Simulation summary

Within PBEsol on HSE06 geometries, magnesium on the boron site neighboring hydrogen at an interstitial site in hexagonal BN (at the measured lattice, charge +1, spin 1/2, about C1 symmetry, nucleus: N with 3 B at 1.44 to 1.46 Å, 2.42 Å from the atom with the most spin) is found to have an isotropic ¹⁴N hyperfine coupling a of 5.41 MHz, an axial ¹⁴N hyperfine coupling b (A∥ = a + 2b) of 2.48 MHz, a quadrupole coupling eQVzz/h of ¹⁴N of 0.25 MHz and a net spin on the atom (in its Voronoi cell) of 0.042 electrons.
Within rev-vdW-DF2, the band of the Si-H stretch of SiH bonded to three Si (one mode per cell) at the reacting site after the step BH3(g) + H* → BH2* + H2(g) (at a surface Ge atom next to Si) on H-covered Si(001)-2×1 (2.4 nm² cell) (remark: not checked against measurements; the product may have lower forms) is found to have an infrared intensity (per cell, field normal to the surface) of 11 km/mol.
Within r²SCAN+rVV10, an adjacent Nb-on-W and P-on-Se substitution pair in suspended monolayer 2H-WSe2 (remark: depends on the cell's size; a lower bound, as the guest's own compounds aren't counted; not checked against measurements) is found to have a formation energy when neutral (W-rich, with Nb from bcc Nb and P from black P) of -0.22 eV and a formation energy when neutral (Se-rich, with Nb from bcc Nb and P from black P) of -1.03 eV.
Niobium on the lithium site in LiNbO3-type LiO3Ta was studied in r²SCAN, where its distance from the Nb atom to its nearest neighbour, O (charge -2) equals 2.21 Å and its displacement of the Nb atom from the lattice site (charge -2) equals 0.40 Å.
Within ωB97M-V/SMD//B3LYP-D4, the second intermediate in the aqueous cleavage of the Si-O bond of Si(OH)3-OAs(OH)2 (a cluster model of arsenic-doped oxide) by HF2⁻ with NH4⁺ (3 further explicit waters, etchant at 1 mol/L, its parts already together, associative path; at this point: adduct) is found to have a Si-O Wiberg bond order (bond to the leaving group) of 0.43, an intrinsic atomic orbital charge on the central Si of 1.91 e, an intrinsic atomic orbital charge on the leaving O of -0.79 e and a Si-F Wiberg bond order (new bond) of 0.51.
Within B3LYP-D4/C-PCM, the first transition state in the aqueous cleavage of the Si-C bond of SiF3-C2H5 (a cluster model of a low-k film, as made or after a plasma) by HF2⁻ (3 further explicit waters, etchant at 1 mol/L, associative path; at this point: Si-F forms) is found to have a Si-C distance (bond to the leaving group) of 1.841 Å, a magnitude of the imaginary frequency of 84 cm-1, a Si-F distance (forming bond) of 2.358 Å and an angle between the forming bond and the bond to the leaving group of 85 degrees.
The ligand transfer F* + TiBr4 → Br* + TiFBr3, which hands Br to a top Si atom (originally bonded to 3 O and 1 F) on α-cristobalite SiO2(101), θ(F) = 4.9 nm⁻² (1.63 nm^2 surface supercell) was studied in r²SCAN+rVV10 (remark: not checked against measurements), where its adsorption energy before reaction (negative if bound) equals -0.38 eV, its reaction energy (from the separated reactants to the separated products) equals 0.44 eV, its reaction energy (from the separated reactants to the adsorbed products, before desorption) equals -0.04 eV and its desorption energy of the gaseous product equals 0.48 eV.
Within RPBE on rescaled rev-vdW-DF2 geometries, subsurface interstitial O under the Si/Ti-terminated C54-TiSi2(131) surface (axes a < b < c, the most weakly bound atom of an adsorbed layer of 9.5 O atoms/nm² (7 per cell), with the others left on the surface, most stable site 2.15 to 4.3 Å deep) (remark: the same calculation in rev-vdW-DF2 missed its lab check on pure metals) is found to have an energy relative to O on the surface of 2.32 eV.
Within HSE06 ΔSCF, an O atom (bonded to 1 H at 0.98 Å and 2 Hf at 2.22 to 2.32 Å; bonded to the added H; 5.7 Å into the amorphous HfO2 from the interface) at interstitial H (charge +1; 5.6 Å into the amorphous HfO2 from the interface) in a stack of amorphous HfO2 on amorphous In3GaZn2O8 (remark: atoms' shifts narrowly missed their lab check; one small model of the interface) is found to have a core-level O 1s binding-energy shift (relative to the mean line inside the amorphous HfO2 without the defect) of 1.75 eV.
The etch step (*Ge)(*GeF)GeF2 + F(g) → (*GeF)GeF3 + *Ge• (F• breaking the Ge-Ge back bond; once the site has reacted with 1 F2) on Ge(110) with every top Ge atom bearing a single F (1.36 nm^2 surface supercell) was studied in r²SCAN+rVV10, where its length of the new Ge-F bond in the product equals 1.69 Å.
Within optB88-vdW//rev-vdW-DF2, atomic O adsorbed on Ru(10-15) precovered with 1.2 dmpd per nm² (1.69 nm² cell, dmpd: 2,4-dimethylpentadienyl) (remark: the same calculation in rev-vdW-DF2 missed its lab check on clean surfaces) is found to have a formation energy (against H2O(g) and H2(g)) of -0.86 eV.
Within HSE06 ΔSCF on r²SCAN geometries, a Zn atom (neighbours O at 1.87, 1.89 and 1.90 Å; nearest metal Zn at 2.72 Å; 3.52 Å from the defect) at interstitial H (charge +1; as a hydroxyl; nearest metals Zn at 2.3 Å, Zn at 2.5 Å, In at 2.6 Å, In at 2.9 Å and Zn at 2.9 Å) in In-Zn-O in the amorphous phase (In:Zn at. ratio 1:3) (remark: not checked against measurements; a learned potential made the glass; includes a lasting rearrangement of the glass; without the cell's charged background, about 0.2 eV higher per unit of positive charge) is found to have a core-level Zn 2p binding-energy shift (relative to its element's mean in the defect-free film) of 0.67 eV.
Within r²SCAN, a Zn atom (bonded to 5 O; 3.65 Å from the defect) at interstitial H (charge -1; as H on metal; nearest metals Zn at 1.7 Å, Zn at 1.9 Å, Zn at 2.5 Å, Zn at 2.8 Å and Zn at 3.1 Å) in amorphous In-Ga-Zn oxide (In:Ga:Zn = 2:1:3) (remark: such values missed their lab check; a learned potential made the glass; usually not the lowest form at this charge; includes a lasting rearrangement of the glass) is found to have a quadrupole coupling C_Q of ⁶⁷Zn of 25.7 MHz and a field-gradient asymmetry η of 0.55.
Within r²SCAN on HSE06 geometries, La on Al's site next to a vacancy of O in alpha-Al2O3 (space group R-3c) (charge -1, spin 1/2, about C1 symmetry, nucleus: Al with 5 O at 1.85 to 2.08 Å, 2.85 Å from the atom with the most spin) (remark: the isotropic part lacks core polarization) is found to have an isotropic ²⁷Al hyperfine coupling a of 240 MHz and an axial ²⁷Al hyperfine coupling b (A∥ = a + 2b) of 10.1 MHz.
Within rev-vdW-DF2//r²SCAN+rVV10, the reaction Ag* + Cl* + HI(g) → Ag vacancy + AgI(g) + HCl(g) at a top Ag atom (originally bonded to 4 Cl) on (100) AgCl (1.81 nm^2 surface supercell) (remark: r2SCAN+rVV10 missed its lab check on which materials etch; the whole slab distorted, so it may not be the real surface) is found to have an overall reaction energy per atom removed of 1.79 eV.
A Hf atom (bonded to 6 O at 1.97 to 2.41 Å; 4.3 Å from the defect's centre; 0.7 Å into the amorphous SiO2 from the SiO2/Hf0.5Zr0.5O2 interface nearest the channel's lower face) at interstitial H (charge +1; 2.8 Å into the amorphous SiO2 from the SiO2/Hf0.5Zr0.5O2 interface nearest the channel's lower face) in a stack of Si(001)/SiO2/Hf0.5Zr0.5O2 stack was studied in PBEsol ΔSCF on HSE06 geometries (remark: atoms' shifts narrowly missed their lab check; one small model of the interface; a final state kept from drawing electrons into an empty level; the frozen core made Hf's shifts 21% too large in test molecules; includes this model's interface dipole), where its core-level Hf 4f binding-energy shift (relative to the mean line inside the amorphous Hf0.5Zr0.5O2 without the defect) equals 0.87 eV, its initial-state part of the Hf 4f shift (relative to the mean line inside the amorphous Hf0.5Zr0.5O2 without the defect) equals 0.63 eV and its final-state (screening) part of the Hf 4f shift (relative to the mean line inside the amorphous Hf0.5Zr0.5O2 without the defect) equals 0.24 eV.
Within r²SCAN+rVV10//rev-vdW-DF2, the reaction Rh(C2H4)2(acac)* → Rh(C2H4)2* + acac* on Rh(211) precovered with 5.6 Al per nm² (1.78 nm² cell, acac: acetylacetonate) (remark: the same calculation in rev-vdW-DF2 missed its lab check on clean surfaces' barriers; the slab's lower magnetic state isn't used) is found to have an energy of the transition state relative to the gas-phase reactant of -2.93 eV.
Within DLPNO-CCSD(T)/CBS//B3LYP-D4 plus ωB97M-V/SMD solvation, the conversion of NH2OH and GeH(OH)(GeH3)2 to GeH(OH)(GeH3)(ONH2) and GeH4 in an aqueous medium (non-ionized species at 1 mol·L⁻¹ in pure water, solvent not modeled explicitly) (remark: checked against only a few measurements) is found to have a Gibbs energy of reaction at 25 °C of -4.7 kJ/mol.
Si3H8(ads) → SiH3SiH2SiH2(ads) + H(ads) on MoSi2(112) (tetragonal, Si termination, Cl precoverage 8.1 nm⁻²) (cell cross-section 1.24 nm^2) was studied in harmonic transition-state theory on r²SCAN+rVV10//rev-vdW-DF2 (remark: the same calculation in rev-vdW-DF2 missed its lab check on clean surfaces' barriers; the layer has a lower arrangement that the search missed; the surface itself rearranges; the layer rearranges into a higher form than its reference, and a lower one may exist; may include a further rebuilding of the surface), where its log10 of the reaction probability per collision from the gas (300 °C, if the layer doesn't block it) equals -14.3.
A substrate-free layer, 1.6 nm thick, parallel to the (110) plane of SiTa2 (space group I4/mcm, no. 140) (15 atomic planes, both surfaces ending in Ta 0.75 Å above the adjacent Si plane as cut) was studied in r²SCAN, where its density of states at the Fermi level equals 0.662 states/(eV atom).
Within HISS, an O vacancy with 2 N in place of 2 O beside it near the interface of orthorhombic HfO2(100) on amorphous SiO2 (0.7 Å into the orthorhombic HfO2 from interface 1) (remark: one site in one model; a metastable level in HSE06; includes a wider rearrangement of the stack; the same calculation in HSE06 missed its lab check) is found to have a transition level above valence band of orthorhombic HfO2 (+1/0) of 2.81 eV.
A Si atom (in SiH3; bonded to 3 H, and to O of the surface) of reacted trisilylamine (split into H6NSi2 (on Hf) and SiH3 (on O)) on monoclinic HfO2 with a fluorinated (001) face carrying bridging fluorine at an areal density of 7.6 nm⁻² (θ = 0.95 nm⁻²) was studied in HSE06 ΔSCF on r²SCAN+rVV10 geometries (remark: its lab check passed, but had no case like this; one of several forms of this termination; the surface is metastable, as it has a lower form; other products may be lower), where its core-level Si 2p3/2 binding energy (from the vacuum level of the adsorbate-free surface, calibrated to one measured line) equals 107.48 eV.
the dissociation of adsorbed N2O to adsorbed N2 and O on Mo(110) with 2.3 preadsorbed acetylacetonate ligands per nm² (1.75 nm² cell, acac: acetylacetonate) was studied in r²SCAN+rVV10//rev-vdW-DF2 (remark: the same calculation in rev-vdW-DF2 missed its lab check on clean surfaces' barriers; the layer has a lower arrangement that the search missed; the layer rearranges into a higher form than its reference, and a lower one may exist), where its energy of the transition state relative to the gas-phase reactant equals -3.03 eV.
SiH2SiH2* + SiH3* formation from SiH3SiH2SiH2* on the (210) plane of HfSi with a terminating Si layer (unit cell edges b < c < a) was studied in rev-vdW-DF2 (remark: this method missed its lab check; an adsorbate has partly split; no saddle was found on the path), where its energy of the proposed path's top above the adsorbed reactant equals 0.39 eV.